We ran r²SCAN on VMnRu (space group I4mm) and found that its interband ε2 (3 eV) is 25 and its interband ε2 (5 eV) is 12.